First-principles data

polar orthorhombic (Pca21) HfO2 with Sr on 3.12% of the cation sites and Ta on 6.25% of the cation sites, stress-free, one quasi-random Hf29Ta2SrO64 cell, single domain, axis 1 the long one and 3 along the polarization as counted from fluorite | PBEsol (remark: not checked against measurements) | stiffness coefficient C11: 373 GPa | stiffness coefficient C22: 386 GPa | stiffness coefficient C33: 372 GPa | stiffness coefficient C23: 129 GPa | stiffness coefficient C13: 114 GPa | stiffness coefficient C12: 148 GPa
cation-codoped polar orthorhombic HfO2 containing Sc (6.25% of cation sites) and V (6.25% of cation sites), stress-free, one quasi-random Hf28Sc2V2O64 cell, single domain, axis 1 the long one and 3 along the polarization as counted from fluorite | LDA (remark: not checked against measurements) | stiffness coefficient C11: 368 GPa | stiffness coefficient C22: 394 GPa | stiffness coefficient C33: 382 GPa | stiffness coefficient C23: 128 GPa | stiffness coefficient C13: 107 GPa | stiffness coefficient C12: 142 GPa
N-doped Pca2₁ Hf0.5Zr0.5O2 with N substituting on 3.12% of the anion sublattice and compensating O vacancies on 1.56% of O sites, (111) film at 0% biaxial strain, one quasi-random Hf16Zr16O61N2 cell, single domain, axis 1 the long one and 3 along the polarization as counted from fluorite | LDA (remark: not checked against measurements) | stiffness coefficient C11: 409 GPa | stiffness coefficient C22: 400 GPa | stiffness coefficient C33: 399 GPa | stiffness coefficient C23: 140 GPa | stiffness coefficient C13: 133 GPa | stiffness coefficient C12: 167 GPa
polar o-HfO2 with 18.8% of the cations replaced by Ho and 4.69% of the O sites left vacant as compensation, stress-free, one quasi-random Hf26Ho6O61 cell, single domain, axis 1 the long one and 3 along the polarization as counted from fluorite | HSE06 (remark: not checked against measurements; the polar phase is strongly distorted) | stiffness coefficient C11: 337 GPa | stiffness coefficient C22: 401 GPa | stiffness coefficient C33: 401 GPa | stiffness coefficient C23: 130 GPa | stiffness coefficient C13: 106 GPa | stiffness coefficient C12: 118 GPa
polar o-Hf0.75Zr0.25O2 with 6.25% of the cations replaced by Mg and 3.12% of the O sites left vacant as compensation, stress-free, one quasi-random Hf23Zr7Mg2O62 cell, single domain, axis 1 the long one and 3 along the polarization as counted from fluorite | HSE06 (remark: not checked against measurements) | stiffness coefficient C11: 348 GPa | stiffness coefficient C22: 392 GPa | stiffness coefficient C33: 403 GPa | stiffness coefficient C23: 129 GPa | stiffness coefficient C13: 102 GPa | stiffness coefficient C12: 134 GPa
polar orthorhombic (Pca2_1) Hf0.5Zr0.5O2, Sr on 3.12% of cation sites, compensating O vacancies on 1.56% of O sites, uncompensated O vacancies on 1.56% of O sites, stress-free, one quasi-random Zr16Hf15SrO62 cell, single domain, axis 1 the long one and 3 along the polarization as counted from fluorite | r2SCAN+rVV10 (remark: not checked against measurements) | stiffness coefficient C11: 360 GPa | stiffness coefficient C22: 386 GPa | stiffness coefficient C33: 382 GPa | stiffness coefficient C23: 132 GPa | stiffness coefficient C13: 118 GPa | stiffness coefficient C12: 146 GPa
polar o-Hf0.75Zr0.25O2 with 6.25% of the cations replaced by Al and 1.56% of the O sites left vacant as compensation, stress-free, one quasi-random Hf23Zr7Al2O63 cell, single domain, axis 1 the long one and 3 along the polarization as counted from fluorite | HSE06 (remark: not checked against measurements) | stiffness coefficient C11: 308 GPa | stiffness coefficient C22: 399 GPa | stiffness coefficient C33: 406 GPa | stiffness coefficient C23: 132 GPa | stiffness coefficient C13: 87 GPa | stiffness coefficient C12: 120 GPa
cation-codoped polar orthorhombic Hf0.5Zr0.5O2 containing Sr (6.25% of cation sites) and Ta (12.5% of cation sites), stress-free, one quasi-random Hf13Zr13Ta4Sr2O64 cell, single domain, axis 1 the long one and 3 along the polarization as counted from fluorite | HSE06 (remark: not checked against measurements) | stiffness coefficient C11: 273 GPa | stiffness coefficient C22: 377 GPa | stiffness coefficient C33: 383 GPa | stiffness coefficient C23: 126 GPa | stiffness coefficient C13: 79 GPa | stiffness coefficient C12: 107 GPa
cation-codoped polar orthorhombic HfO2 containing La (9.38% of cation sites) and V (9.38% of cation sites), stress-free, one quasi-random Hf26La3V3O64 cell, single domain, axis 1 the long one and 3 along the polarization as counted from fluorite | PBEsol (remark: not checked against measurements; the polar phase is strongly distorted) | stiffness coefficient C11: 161 GPa | stiffness coefficient C22: 294 GPa | stiffness coefficient C33: 318 GPa | stiffness coefficient C23: 107 GPa | stiffness coefficient C13: 52 GPa | stiffness coefficient C12: 61 GPa
polar orthorhombic (Pca21) HfO2 with Sr on 6.25% of the cation sites and Nb on 12.5% of the cation sites, stress-free, one quasi-random Hf26Nb4Sr2O64 cell, single domain, axis 1 the long one and 3 along the polarization as counted from fluorite | PBEsol (remark: not checked against measurements) | stiffness coefficient C11: 321 GPa | stiffness coefficient C22: 362 GPa | stiffness coefficient C33: 373 GPa | stiffness coefficient C23: 127 GPa | stiffness coefficient C13: 106 GPa | stiffness coefficient C12: 127 GPa
polar orthorhombic (Pca21) Hf0.5Zr0.5O2 with La on 6.25% of the cation sites and H on 3.12% of the anion sites, stress-free, one quasi-random Hf15Zr15La2O62H2 cell, single domain, axis 1 the long one and 3 along the polarization as counted from fluorite | HSE06 (remark: not checked against measurements) | stiffness coefficient C11: 333 GPa | stiffness coefficient C22: 384 GPa | stiffness coefficient C33: 378 GPa | stiffness coefficient C23: 128 GPa | stiffness coefficient C13: 97 GPa | stiffness coefficient C12: 130 GPa
wurtzite-phase ZnO in which sulfur occupies 8.33% of the anion positions, stress-free, Zn48O44S4 cell, single domain | HSE06 (remark: not checked against measurements) | stiffness coefficient C11: 199 GPa | stiffness coefficient C12: 111 GPa | stiffness coefficient C13: 97 GPa | stiffness coefficient C33: 212 GPa | stiffness coefficient C44: 41 GPa
polar orthorhombic (Pca21) Hf0.5Zr0.5O2 with Al on 6.25% of the cation sites and Cl on 3.12% of the anion sites, stress-free, one quasi-random Hf15Zr15Al2O62Cl2 cell, single domain, axis 1 the long one and 3 along the polarization as counted from fluorite | LDA (remark: not checked against measurements) | stiffness coefficient C11: 346 GPa | stiffness coefficient C22: 381 GPa | stiffness coefficient C33: 372 GPa | stiffness coefficient C23: 127 GPa | stiffness coefficient C13: 101 GPa | stiffness coefficient C12: 138 GPa
wurtzite AlN alloyed with Ca and Sn at 25% and 25% of the cation sites, respectively, stress-free, one quasi-random Al24Ca12Sn12N48 cell, single domain | r2SCAN (remark: not checked against measurements) | stiffness coefficient C11: 234 GPa | stiffness coefficient C12: 109 GPa | stiffness coefficient C13: 97 GPa | stiffness coefficient C33: 217 GPa | stiffness coefficient C44: 68 GPa
wurtzite GaN alloyed with Zn and Ge at 25% and 25% of the cation sites, respectively, stress-free, one quasi-random Ga24Zn12Ge12N48 cell, single domain | r2SCAN+rVV10 (remark: not checked against measurements) | stiffness coefficient C11: 333 GPa | stiffness coefficient C12: 129 GPa | stiffness coefficient C13: 97 GPa | stiffness coefficient C33: 377 GPa | stiffness coefficient C44: 88 GPa
cation-codoped polar orthorhombic Hf0.5Zr0.5O2 containing Y (6.25% of cation sites) and P (6.25% of cation sites), stress-free, one quasi-random Hf14Zr14Y2P2O64 cell, single domain, axis 1 the long one and 3 along the polarization as counted from fluorite | LDA (remark: not checked against measurements) | stiffness coefficient C11: 317 GPa | stiffness coefficient C22: 327 GPa | stiffness coefficient C33: 337 GPa | stiffness coefficient C23: 135 GPa | stiffness coefficient C13: 123 GPa | stiffness coefficient C12: 132 GPa
cation-codoped polar orthorhombic Hf0.5Zr0.5O2 containing Ca (3.12% of cation sites) and Ta (6.25% of cation sites), stress-free, one quasi-random Zr15Hf14Ta2CaO64 cell, single domain, axis 1 the long one and 3 along the polarization as counted from fluorite | HSE06 (remark: not checked against measurements) | stiffness coefficient C11: 352 GPa | stiffness coefficient C22: 403 GPa | stiffness coefficient C33: 395 GPa | stiffness coefficient C23: 129 GPa | stiffness coefficient C13: 100 GPa | stiffness coefficient C12: 134 GPa